P-type carriers in orthorhombic BaLa2O4 [#63] was studied in HSE06+SOC, where its maximum S²σ/τ at 300 K equals 27 ×10¹⁰ W/(m K² s), its maximum S²σ/τ at 600 K equals 38 ×10¹⁰ W/(m K² s) and its maximum S²σ/τ at 900 K equals 39 ×10¹⁰ W/(m K² s).

Within r2SCAN+SOC, mobile electrons in orthorhombic TaO2 [#61] (remark: The undoped crystal's own electrons and holes change the coefficient by 10 μV/K or more up to 10²⁰ per cm³ at 300 K, up to 10²⁰ at 600 K and up to 10²⁰ at 900 K, and the second set's often at heavier doping and lower temperature too. Those values hang on the overlap, and on giving electrons and holes the same relaxation time. r2SCAN can close a real gap. HSE06 gives these bands a gap of 0.45 eV) is found to have a maximum S²σ/τ at 300 K of 2.9 ×10¹⁰ W/(m K² s), a maximum S²σ/τ at 600 K of 8.5 ×10¹⁰ W/(m K² s) and a maximum S²σ/τ at 900 K of 15 ×10¹⁰ W/(m K² s).

Within r2SCAN+SOC, p-type carriers in orthorhombic LiLa4AuO8 [#65] is found to have a maximum S²σ/τ at 300 K of 9.4 ×10¹⁰ W/(m K² s), a maximum S²σ/τ at 600 K of 16 ×10¹⁰ W/(m K² s) and a maximum S²σ/τ at 900 K of 20 ×10¹⁰ W/(m K² s).

Within HSE06+SOC, p-type carriers in orthorhombic AuAsTe [#29] is found to have a maximum S²σ/τ at 300 K of 17 ×10¹⁰ W/(m K² s), a maximum S²σ/τ at 600 K of 43 ×10¹⁰ W/(m K² s) and a maximum S²σ/τ at 900 K of 69 ×10¹⁰ W/(m K² s).